Computed values

NdPdGa (space group Pnma) / DFT (r2SCAN) / Nd 5d orbital occupancy per atom 2.1 / neodymium 5d band centre (filled states only, Fermi level at zero) -2.39 eV / Pd 4d orbital occupancy per atom 9.2 / palladium 4d band centre (filled states only, Fermi level at zero) -3.47 eV / Ga 4s orbital occupancy per atom 1.2 / gallium 4s band centre (filled states only, Fermi level at zero) -6.50 eV